First-principles data

We ran PBE+D3(BJ) on an isolated sheet of AuGaS2 [R3m, no. 160] (4-layer stack) and found that its energy of cleavage is 0.49 J m-2. When an isolated sheet of ordered Mo0.5W0.5S2 [C2/m, no. 12] (3-layer stack) is calculated with PET-MAD-S 1.6+D3(BJ) (machine-learned potential), the energy of cleavage is 0.51 J m-2. When an isolated sheet of ordered Sn0.5Ge0.5Se [Pmc21, no. 26] (1L) is calculated with rev-vdW-DF2 (remark: doubtful), the energy of cleavage is 0.51 J m-2. We ran r²SCAN+D3(BJ) on a sheet of Hf2TiS6 [C2/m] (1 layer) and found that its energy of cleavage is 0.35 J m-2. We ran PBE+D3(BJ) on an isolated sheet of epsilon-InSe [P-6m2, no. 187] (1L) and found that its energy of cleavage is 0.30 J m-2. When an isolated sheet of 12R-I2Pb (3-layer stack) is calculated with MACE-MPA-0+D3(BJ) (machine-learned potential), the energy of cleavage is 0.19 J m-2. When a sheet of 3R-MoS2 [R3m] (3 layers) is calculated with PBE+D3(BJ), the energy of cleavage is 0.55 J m-2. We ran PET-OMAD-S+D3(BJ) (machine-learned potential) on an isolated sheet of BiS3Sb [C2/m, no. 12] (2-layer stack) and found that its energy of cleavage is 0.56 J m-2. We ran rev-vdW-DF2 on an isolated sheet of ordered GeS0.5Se0.5 [P21/m, no. 11] (1L) and found that its energy of cleavage is 0.50 J m-2. When an isolated sheet of MoS4Ta [C2/m, no. 12] (1L) is calculated with rev-vdW-DF2, the energy of cleavage is 0.41 J m-2. When a sheet of 1T-HfS2 [P-3m1] (2 layers) is calculated with PBE+D3(BJ), the energy of cleavage is 0.41 J m-2. When a sheet of TaZrS4 [P2/m] (2 layers) is calculated with PBE+D3(BJ), the energy of cleavage is 0.54 J m-2. When an isolated sheet of alpha-OPb [P4/nmm, no. 129] (1L) is calculated with rev-vdW-DF2, the energy of cleavage is 0.28 J m-2. We ran PBE+D3(BJ) on an isolated sheet of ordered MoSe0.5Te1.5 [Pm, no. 6] (2-layer stack) and found that its energy of cleavage is 0.57 J m-2. When an isolated sheet of 3R-S2Ta (1L) is calculated with rev-vdW-DF2, the energy of cleavage is 0.39 J m-2. When an isolated sheet of BiSb3Se2Te4 [Cm, no. 8] (1L) is calculated with PET-OMat-S+D3(BJ) (machine-learned potential), the energy of cleavage is 0.39 J m-2.